First-principles data

When CaY2H4O2 [#164] is calculated with r²SCAN, the mean atomic volume is 12.5 Å³ per atom.